Calculated properties

Q: What does ωB97M-V/SMD//B3LYP-D4 give for the aqueous cleavage of the Si-C bond of Si(OSiH3)(OH)2-CH3 (a cluster model of a low-k organosilicate) by HF2⁻ (3 further explicit waters, etchant at 1 mol/L, associative path) (remark: this method missed its lab check)?
A: The relative electronic energy of the pre-reactive complex (separated reactants set to zero) is -51.4 kJ mol⁻¹, the ΔE_elec of TS1 (Si–F formation, H transfer) vs. separated reactants is 29.3 kJ mol⁻¹, the ΔE_elec of the intermediate (adduct) vs. separated reactants is -23.4 kJ mol⁻¹, the E_elec(TS2, Si–C breaking and H transfer) − E_elec(separated reactants) is 99.1 kJ mol⁻¹ and the electronic energy of the product complex relative to the isolated reactants is -143.7 kJ mol⁻¹.

Q: What does DFT (r2SCAN) give for a Zn atom (bonded to 4 O; 3.19 Å from the defect) at interstitial H (charge -1; as H on metal; nearest metals Zn at 1.7 Å, Zn at 1.9 Å, Zn at 2.3 Å, Zn at 2.6 Å and Zn at 3.1 Å) in amorphous In-Zn-O with In:Zn = 1:5 (remark: such values missed their lab check; a learned potential made the glass; usually not the lowest form at this charge)?
A: The ⁶⁷Zn quadrupolar coupling constant C_Q is -17.1 MHz and the electric-field-gradient (EFG) asymmetry η is 0.26.

Q: What does rev-vdW-DF2 give for the reaction H2O* → OH* + H* on Si-terminated C54-TiSi2(111) (remark: this method missed its lab check)?
A: The barrier height from the adsorbed reactant to the transition state is 0.54 eV and the transition-state energy referenced to the vapor-phase reactant is 0.21 eV.

Q: What does r2SCAN+rVV10 give for adsorbed HCl on clean GaSb(110) (intact molecule, surface coverage 0.63 nm^-2)?
A: The surface deformation energy is 0.07 eV, the molecular deformation energy on adsorption is 0.06 eV, the ΔE_int of the deformed adsorbate and slab is -0.59 eV, the nonlocal dispersion component of E_ads is -0.13 eV, the change in zero-point energy upon adsorption is 0.02 eV and the largest harmonic wavenumber of the adsorbed species is 2070 1/cm.

Task: estimate the r2SCAN+rVV10 result for HfCl₄ on the GaN(0001) surface with three Cl atoms per four top-layer Ga (intact molecule, surface coverage 0.95 nm^-2) (remark: not checked against measurements; the slab has an unscreened polarization field; a bond of the surface opens).
Answer: adsorption energy, defined as E(adsorbate/surface) − E(surface) − E(free adsorbate) -0.47 eV

Q: What does rev-vdW-DF2 give for an adlayer of NH3 on Rh(111) (1.01 nm² cell)?
A: The eΦ at an adsorbate coverage of 1.0 per nm² is 4.49 eV, the mean atoms-in-molecules (Bader) net charge per adsorbate at 1.0 per square nanometre is 0.19 e, the eΦ at an adsorbate coverage of 2.0 per nm² is 3.75 eV, the mean atoms-in-molecules (Bader) net charge per adsorbate at 2.0 per square nanometre is 0.16 e, the eΦ at an adsorbate coverage of 3.0 per nm² is 3.20 eV and the mean atoms-in-molecules (Bader) net charge per adsorbate at 3.0 per square nanometre is 0.13 e.

Q: What does r2SCAN+rVV10 give for the reaction Ga* + TaCl5(g) → [1 Ta in Ga's place, with 2 Cl adsorbed]* + GaCl3(g) at a top Ga atom (originally bonded to 3 O) on β-Ga₂O₃ (010), clean surface (in-plane supercell area: 1.37 nm2) (remark: not checked against measurements; the surface is metastable, as it has a lower form)?
A: The conversion reaction energy is -4.32 eV.

Q: What does r2SCAN on HSE06 geometries give for Sb on Hf's site in HfZrO4 [Pc] (polar orthorhombic phase, Hf and Zr in alternate (001) planes, charge -2, spin 1/2, about C1 symmetry, nucleus: Hf with 7 O at 2.01 to 2.22 Å, 3.44 Å from the atom with the most spin) (remark: this charge is never the stable one; a lower, rearranged state exists)?
A: The ∫(ρ↑ − ρ↓) dV over the atom's Voronoi cell is 0.015 electrons.

Task: estimate the rev-vdW-DF2 result for Al(C₂H₅)(CH₃)(a) → Al(CH₃)(a) + C₂H₅(a) at the Al-terminated Al₃Ta(110) surface.
Answer: dTS(Al-C), breaking bond 2.82 Å, ν_imag of the transition state (magnitude, slab frozen) 17 1/cm, net atomic Bader charges summed over the adsorbate in the transition state -0.45 e and change in forward activation energy on including zero-point energy -0.01 eV

Q: What does LAK on r2SCAN geometries give for an O atom (bonded to 1 In and 2 Zn; to 1 In and 3 Zn without the defect; 3.70 Å from the defect) at interstitial H (charge -1; as a hydroxyl; nearest metals Zn at 2.7 Å, In at 2.7 Å, In at 2.8 Å, Zn at 2.8 Å and In at 3.0 Å) in amorphous In-Zn oxide (In:Zn = 1:1) (remark: such values missed their lab check; a learned potential made the glass; it may ionize in a larger cell; metals trap two of the electrons, and in HSE06 such forms are almost never as stable as charge +1; includes a lasting rearrangement of the glass)?
A: The ¹⁷O quadrupolar coupling constant C_Q is 3.28 MHz.

Task: estimate the hybrid DFT (HSE06) result for an O atom (bonded to 3 Al at 1.75 to 1.83 Å; 2.4 Å from the defect's centre; 1.3 Å into the amorphous Al2O3 from the interface at the N face (000-1) of Al0.25Ga0.75N) at an O vacancy (charge 0; 2.9 Å into the amorphous Al2O3 from the interface at the N face (000-1) of Al0.25Ga0.75N) in a stack of (0001) Al₀.₂₅Ga₀.₇₅N capped with Al₂O₃ (remark: one small model of the interface; the glass has partly ordered).
Answer: ground-state O partial charge from intrinsic atomic orbitals -0.90 e

Q: What does B2GP-PLYP-D3(BJ)//ωB97X-D3(BJ) give for the dissociative attachment of a free electron to TaCl₂Br₂ (gas phase, products TaClBr₂⁻ and Cl) (remark: not checked against measurements)?
A: The thermochemical threshold at 0 K is 3.04 eV.

Task: estimate the r2SCAN+rVV10 result for the reaction Si-O + H2 → Si-H + H-O of one molecule with one Si-O bond in borophosphosilicate glass with three B and two P to 14 Si (modelled as Si28B6P4O75) (at one 1.61 Å bond picked as typical, with the attacked Si bonded to 4 O, and the leaving O to 2 Si at an angle of 137° to the bond) (remark: the glass is a bond-switching model).
Answer: ZPE(pre-reaction complex) − ZPE(free molecule) − ZPE(empty glass) 0.09 eV, ZPE correction to the TS energy (relative to the gas-phase molecule and the empty glass) 0.13 eV and ZPE-corrected minus uncorrected reaction energy (both measured from the free gas and the empty glass) 0.23 eV

Q: What does r2SCAN+rVV10 give for the band of the antisymmetric C-H stretch of CH3 bonded to Si (6 modes per cell) at the reacting site after the step O-H* + SiMe3Cl → O-SiMe3* + HCl on hydroxylated α-Al2O3(0001), with 15.3 bridging OH per nm² (1.4 nm² cell) (remark: the product may have lower forms)?
A: The average length of the stretching bonds is 1.094 Å and the longitudinal Cartesian force constant between the bonded atoms is 30.0 eV/Å².

Task: estimate the rev-vdW-DF2 result for RuH₂ adsorbate on RuAl(100), Al-terminated.
Answer: minimum adsorbate–surface Ru–Al distance 2.51 Å, minimum Ru(ads)-Ru(surf) bond distance 3.02 Å, minimum adsorbate–surface H–Al distance 1.76 Å and r(Ru–H) within the adsorbate 1.74 Å

Task: estimate the r2SCAN+rVV10//rev-vdW-DF2 result for the W(CH₃)₆* fragmentation step giving W(CH₃)₅* + CH₃* on an W(110) slab (remark: the same calculation in rev-vdW-DF2 missed its lab check).
Answer: barrier height from the adsorbed reactant to the transition state 0.02 eV and transition-state energy referenced to the vapor-phase reactant -1.03 eV

Q: What does DFT (LDA) give for monoclinic (P21/c) HfO2 with Zn on 9.38% of the cation sites and compensating vacancies on 4.69% of the O sites (stress-free, one quasi-random Hf29Zn3O61 cell) (remark: not checked against measurements)?
A: The relative energy with respect to the ferroelectric Pca2_1 phase is -32.0 meV per formula unit.

Q: What does DFT (r2SCAN) give for a Zn atom (bonded to 4 O; 3.48 Å from the defect) at an O vacancy (charge 0; the missing O was bonded to 1 In, 1 Ga and 1 Zn; nearest metals Ga at 1.5 Å, In at 1.7 Å, Zn at 2.0 Å, Ga at 3.1 Å and Zn at 3.5 Å) in amorphous 2:1:1 indium-gallium-zinc oxide (remark: not checked against measurements; a learned potential made the glass; with the core hole its sign may differ)?
A: The initial-state Zn 1s binding energy relative to the average for zinc in the defect-free film is -0.17 eV and the Zn 1s binding energy shift in the initial-state approximation, relative to the same atom without the defect is -0.03 eV.

Q: What does r2SCAN+rVV10 give for a shorted capacitor of tetragonal (P4mm) PbTiO3 (001) between Ag(001) electrodes (17 cation planes thick, ending in TiO2, fcc Ag strained to fit the film, abrupt single-domain model, at the interface that the polarization points away from) (remark: not checked against measurements; the electrode is strained by up to 5.0%)?
A: The distance between the film's outermost cation plane and the first electrode plane is 2.57 Å, the rumpling of the electrode's first atomic plane is 0.00 Å, the total Bader charge in the interface-side half of the electrode slab is 2.01 e/nm², the average Bader charge of the film's outermost O atoms is -1.19 e and the maximum O–cation rumpling at the film's termination (positive for O outward) is 0.29 Å.

Task: estimate the hybrid DFT (HSE06) result for intermetallic Pd₃Be [Cmcm] (geometry optimized at the r²SCAN level, axis convention a < c < b).
Answer: ρ₀λ product along a (constant mean free path approximation) 9.80 ×10⁻¹⁶ Ω m², ρ₀λ product along b (constant mean free path approximation) 12.5 ×10⁻¹⁶ Ω m², resistivity–mean free path product for transport along c, constant-λ approximation 14.5 ×10⁻¹⁶ Ω m² and ρλ product (constant mean free path, from the direction-averaged conductivity) 12.0 ×10⁻¹⁶ Ω m²

Task: estimate the hybrid DFT (HSE06) result for interstitial H atom in the vicinity of the a-HfO₂/a-InGa₃Zn₂O₈ interface (host a-InGa₃Zn₂O₈, depth from interface 1: 0.9 Å, bonded neighbors: 1 O at q = +1, 1 O at q = -1) (remark: one site in one model; includes a wider rearrangement of the stack; the H stays a proton, with its electrons on the stack's own atoms; this method missed its lab check).
Answer: Hubbard U of the defect level, U_eff, with q = 0 as the middle charge state -2.33 eV

Q: What does hybrid DFT (HSE06) give for a threefold-coordinated Si atom bonded to one Ge, one O and one Si near the interface of SiO₂ with Si₀.₅Ge₀.₅(001) pseudomorphically strained to Si (distance from interface 2 into the Si₀.₅Ge₀.₅: 0.7 Å) (remark: one site in one model; this method failed its lab check on Si and SiC)?
A: The Hubbard U of the defect level, U_eff, with q = 0 as the middle charge state is 0.75 eV.

Task: estimate the DFT (r2SCAN) result for Hf₀.₅Zr₀.₅O₂ in the tetragonal P42/nmc structure with La replacing 6.25% of the cations, charge-balanced by vacancies on 1.56% of the O sites (in-plane cell vectors of the polar phase's (001) plane scaled by -2% biaxial strain, own orientation of lowest energy, one special quasi-random Hf₁₅Zr₁₅La₂O₆₃ cell) (remark: the same calculation in r2SCAN+rVV10 missed its lab check).
Answer: ⟨ε^S⟩, static relative permittivity 59.6, static permittivity normal to the film at fixed strain, with its fourfold axis in the film's plane 67.2, smallest principal component of the clamped static dielectric tensor 21.1, intermediate principal clamped static permittivity ε^S 65.4 and greatest principal value of the static relative permittivity tensor at zero strain change 92.2

Q: What does RPBE give for a Si dangling bond (backed by three O) near the interface of SiO2 on Si(001) (model 2) (2.6 Å into the amorphous SiO2 from interface 1, total charge 0, reaction: among the atoms of Si• + HCl, a step that breaks H-Cl and Si-H and forms Si-H and Si-Cl) (remark: one path at one site in one model; not checked against measurements)?
A: The energy change from the isolated neutral dangling bond and gaseous HCl to the initial state is 0.02 eV, the energy of the final state with respect to the neutral dangling bond plus free HCl is 0.99 eV and the energy of the separated products relative to the separated reactants is 0.81 eV.